First-principles data

Crystal  Space group  Case  Theory  Remark  Result
LaSbP2  Cm  (010) surface, 4.0 Å thick film  LAK  doubtful: it includes the strain energy of another functional's geometry  surface energy per unit area 0.47 J/m2
Al2MnWO8  Cmmm  neutral O vacancy (next to 1 Al, 1 Mn and 1 W), 48-atom cell  HSE06  doubtful  computed max. energy gap near E_F 1.425 eV
Ba3Sb2P  P-62m  neutral P vacancy, 36-atom cell  PBEsol  doubtful: the moment doesn't fit the electron count, so bands are partly filled on this k-mesh  computed gap between the highest occupied and lowest unoccupied levels 0.000 eV
ordered Ge2.5Si2.5C  P1  -  MS1  -  near-Fermi-level density of states (DOS, window half-width ≈ 0.4 eV) 0.088 states/eV per atom
Cr2CuAgSbS6  C2  -  PBEsol  -  bulk modulus B_0 59 GPa
HgPbTe2  P4/mmm  -  RPA@r2SCAN  -  ΔE_mix vs. Fm-3m PbTe and Fm-3m HgTe 57.89 meV/atom
Mg6YAg4  P-6m2  Li(Mg) (4-fold site), site fraction 1/18  r2SCAN  -  near-Fermi-level density of states (DOS, window half-width ≈ 0.4 eV) 0.401 states/eV per atom
Hf3Fe2Ni  P4/mmm  Pd(Ni), site fraction 1/4  r2SCAN+rVV10  -  substitutional energy -0.30 eV